Fe₅Pt₃ (Cmmm, no. 65), (110) slab; r2SCAN meta-GGA; vacuum work function: 4.54 eV
LiZrGa (P4/nmm, no. 129); r2SCAN meta-GGA; ΔHf: -0.37 eV per atom
GeSi₂O₆ (C2, no. 5); AFQMC on the volume (with the RPA's size correction and r2SCAN's curve); V_AFQMC: 12.80 Å³/atom; B_AFQMC: 41.1 GPa
CdAl₄As₄S (R3m, no. 160); r2SCAN meta-GGA; theoretical bandgap: 1.96 eV
Ni5P4 (P63mc); r2SCAN meta-GGA; D_calc: 6.46 g/cm^3; energy above the convex hull of competing phases: -5 meV/atom; cohesive energy Ec: 4.59 eV per atom; total density of states (TDOS) at EF: 0.32 per eV per atom
iron pyroborate (P1̄, no. 2); r2SCAN+U; B0: 130 GPa
MgMnTi₂O₆ (R3̄, no. 148); r2SCAN+U; D_calc: 4.25 g/cm^3; energy above the convex hull of competing phases: 2 meV/atom
LiGdMo2O8 (P2/c); r2SCAN+U; B0: 88 GPa
MnPd₅Zn₂ (I4/mmm, no. 139); r2SCAN meta-GGA; atomic volume: 14.4 Å³/atom
Mn₂CoPb (Imm2, no. 44), (103) slab; r2SCAN meta-GGA; surface energy per unit area: 0.78 J/m^2
Er5Ge3N (P63/mcm); r2SCAN+rVV10; atomic volume: 20.6 Å³/atom
B₄COCl₆ (Pnma, no. 62); HSE06 hybrid DFT; theoretical Eg (direct): 4.80 eV
K₂Na₄Be₂O₅ (P4₂/mnm, no. 136); HSE06 hybrid DFT; theoretical bandgap: 4.14 eV
BaSrFe₄O₈ (P3̄1m, no. 162), double counting: following, kelvin: 600; r2SCAN+DMFT at 600 K, paramagnetic; Eg (DMFT, paramagnetic): 3.6 eV; maximum single-axis long-lived local moment of the paramagnetic phase from DMFT: 4.61 μB; max. local √⟨m_z²⟩ (DMFT): 4.65 μB
SrAl₂As₂O₇ (R32, no. 155); r2SCAN meta-GGA; shear elastic modulus: 28 GPa; E-modulus: 73 GPa
Cu₂NiTeO₆ (Ibca, no. 73); r2SCAN+U; B0: 167 GPa
Cs₂KMnF₆ (I4/mmm, no. 139); r2SCAN+U; D_calc: 4.26 g/cm^3; energy above the convex hull of competing phases: -27 meV/atom [measured: density 4.24 g/cm³ (powder, pycnometry)]
Dy₆Mn₂₃ (Fm3̄m, no. 225); r2SCAN meta-GGA; D_calc: 7.23 g/cm^3; energy above the convex hull of competing phases: -36 meV/atom; total density of states (TDOS) at EF: 0.43 per eV per atom
Mn₆CoRu (P4/mmm, no. 123); r2SCAN meta-GGA; atomic volume: 13.5 Å³/atom
LiSr₂GaAs₂F₂ (P4̄m2, no. 115), (112) slab; r2SCAN meta-GGA; ionization potential: 4.04 eV
YNi₂Ga (P6₃/mmc, no. 194); r2SCAN meta-GGA; ΔHf: -0.55 eV per atom
AgInSnS₄ (Imma, no. 74); r2SCAN meta-GGA; shear elastic modulus: 24 GPa; E-modulus: 64.5 GPa
Ce₂Rh₄Pt₂B (P4/mmm, no. 123); r2SCAN meta-GGA; D_calc: 12.65 g/cm^3; energy above the convex hull of competing phases: 25 meV/atom; cohesive energy Ec: 6.13 eV per atom; total density of states (TDOS) at EF: 0.51 per eV per atom
ZrFe4Ge2 (Pnnm); r2SCAN meta-GGA; ΔHf: -0.27 eV per atom
NiSeO3 (Pnma); r2SCAN+U+rVV10; theoretical Eg (direct): 3.43 eV
HoCuAl (P6̄2m, no. 189); r2SCAN meta-GGA; D_calc: 7.61 g/cm^3; energy above the convex hull of competing phases: -56 meV/atom; total density of states (TDOS) at EF: 0.59 per eV per atom
FeTiSbO6 (P42nm); r2SCAN+U; maximum local magnetic moment: 4.04 μB; net magnetization: 0.00 T; magnetic energy difference ΔE = E_other − EFM (lowest-energy other order): -10 meV per magnetic atom
TiSnSb (Fddd), (011) surface; r2SCAN meta-GGA; surface energy per unit area: 0.89 J/m^2
SrV₄O₉ (P4/n, no. 85); r2SCAN meta-GGA; magnetic moment per atom: 0.00 μ_B/atom
Sr₃Si₄P₆ (P1̄, no. 2), spin-restricted; r2SCAN meta-GGA; D_calc: 3.16 g/cm^3; cohesive energy Ec: 4.19 eV per atom
CsSc₅Se₈ (C2/m, no. 12); r2SCAN meta-GGA; magnetic moment per atom: 0.00 μ_B/atom
TaMn₂B₄ (Immm, no. 71); r2SCAN meta-GGA; magnetic moment per atom: 0.67 μ_B/atom